| Formula | Space group | System | Functional | Average volume per atom [Å3/atom] |
|---|---|---|---|---|
| Zr2Ta2C3 | C2/m | at 4.5 GPa | PBEsol | 13 |